DFT results

the aqueous cleavage of the Ge-Ge bond of GeH2(GeH3)-GeH3 (a cluster model of germanium) by F⁻, 6 further explicit waters, etchant at 1 mol/L, direct path with no adduct by ωB97M-V/C-PCM//B3LYP-D4 (remark: this method missed its lab check; the change with temperature is unreliable; ωB97M-V's barriers for Ge and SiGe are far above those from measured etch rates) -> decadic logarithm of the Eyring–Polanyi rate per bond in s⁻¹ at 80 °C with etchant at 1 mol dm⁻³ -9.7
splitting of the Si–Cl bond in Si(SiH3)3–Cl (a cluster mimicking Si after halogen-based etching) on reaction with H3PO4 under aqueous conditions, 3 further explicit waters, etchant at 1 mol/L, associative path by ωB97M-V/C-PCM//B3LYP-D4 (remark: this method missed its lab check; the change with temperature is unreliable; rough, as its top isn't a saddle) -> decadic logarithm of the Eyring–Polanyi rate per bond in s⁻¹ at 80 °C with etchant at 1 mol dm⁻³ 3.4, decadic logarithm of the Eyring–Polanyi rate per bond in s⁻¹ at 160 °C with etchant at 1 mol dm⁻³ 3.1
HF2⁻-induced Ge–Ge cleavage of Ge(GeH3)(OH)F-GeH3 in water (cluster model for Ge), 3 further explicit waters, etchant at 1 mol/L, associative path by PBE0-D3(BJ)/SMD//B3LYP-D4 (remark: this method missed its lab check; the change with temperature is unreliable; ωB97M-V's barriers for Ge and SiGe are far above those from measured etch rates) -> decadic logarithm of the Eyring–Polanyi rate per bond in s⁻¹ at 80 °C with etchant at 1 mol dm⁻³ -7.3
F⁻ attack on a SiH2(OH)-Ge(SiH3)3 cluster representing SiGe with Si–Ge bond rupture in aqueous medium, 3 further explicit waters, etchant at 1 mol/L, associative path by r²SCAN-D4/SMD//B3LYP-D4 (remark: this method missed its lab check; the change with temperature is unreliable; ωB97M-V's barriers for Ge and SiGe are far above those from measured etch rates) -> decadic logarithm of the Eyring–Polanyi rate per bond in s⁻¹ at 80 °C with etchant at 1 mol dm⁻³ 6.4
wet-etch step in which aqueous H3O⁺ cleaves the Si-Si bond of the Si cluster model SiHF2-SiH3 by acid hydrolysis, 3 further explicit waters, etchant at 1 mol/L, associative path by r²SCAN-D4/SMD//B3LYP-D4 (remark: this method missed its lab check; the change with temperature is unreliable; probably too high, as the hydronium must stay beside the bond) -> decadic logarithm of the Eyring–Polanyi rate per bond in s⁻¹ at 80 °C with etchant at 1 mol dm⁻³ -9.5, decadic logarithm of the Eyring–Polanyi rate per bond in s⁻¹ at 160 °C with etchant at 1 mol dm⁻³ -7.3
Si–Si bond oxidation in SiF3-SiH3 (Si cluster model) by aqueous ClO⁻, 3 further explicit waters, etchant at 1 mol/L, multistep oxidation by LC-ωPBE-D3(BJ)/SMD//B3LYP-D4 (remark: this method missed its lab check; the change with temperature is unreliable; only the oxidant's O transfer was searched, and its Cl transfer may be much faster) -> decadic logarithm of the Eyring–Polanyi rate per bond in s⁻¹ at 80 °C with etchant at 1 mol dm⁻³ 3.1
reaction of the OH⁻ anion with SiF3–OSiH3 (model compound for SiO2) that cleaves the Si–O linkage in water, 1 further explicit water, etchant at 1 mol/L, associative path by r²SCAN-D4/SMD//B3LYP-D4 (remark: this method missed its lab check; the change with temperature is unreliable; with so few waters the barrier may be far off) -> decadic logarithm of the Eyring–Polanyi rate per bond in s⁻¹ at 80 °C with etchant at 1 mol dm⁻³ 1.4
aqueous-phase Si–H bond scission by H2O with NH3 assistance in the Si model cluster Si(SiH3)2(OH)-H, 3 further explicit waters, etchant at 1 mol/L, associative path by PBE0-D3(BJ)/SMD//B3LYP-D4 (remark: this method missed its lab check; the change with temperature is unreliable; rough, as its top isn't a saddle) -> decadic logarithm of the Eyring–Polanyi rate per bond in s⁻¹ at 80 °C with etchant at 1 mol dm⁻³ 1.3